Simulation summary

an unsupported (010) nanosheet comprising 8 cationic layers of orthorhombic Pca21-HfO2 (polar axis along c, in-plane lattice parameters relaxed, areas refer to the as-cut cell, clean surfaces) was studied in HSE06 on r²SCAN+rVV10 geometries (remark: not checked against measurements; the k-mesh can miss a band edge), where its mean electron affinity χ of the two faces, referenced to the bulk conduction band minimum equals 2.45 eV.
Within r²SCAN+rVV10, a T-phase (P42/nmc) ZrO2 (100) film with 8 layers of metal ions and vacuum on both sides (orientation given for a 3.6 × 3.6 × 5.2 Å bulk cell, each surface carrying 3 adsorbed H2O per 37 Å²) (remark: not checked against measurements; some molecules are loosely bound and turn easily; sensitive to the arrangement of H; the k-mesh can miss a band edge) is found to have a mean electron affinity χ of the two faces, referenced to the bulk conduction band minimum of 2.01 eV.
a vacuum-separated Hf0.5Zr0.5O2 (100) slab containing 2 cation layers and constructed from the monoclinic structure (space group P21/c) (Hf planes alternating with Zr planes, no capping or adsorbates) was studied in one-shot HSE06 on r²SCAN+rVV10 orbitals and geometries (remark: not checked against measurements; the k-mesh can miss a band edge), where its mean electron affinity χ of the two faces, referenced to the bulk conduction band minimum equals 2.86 eV.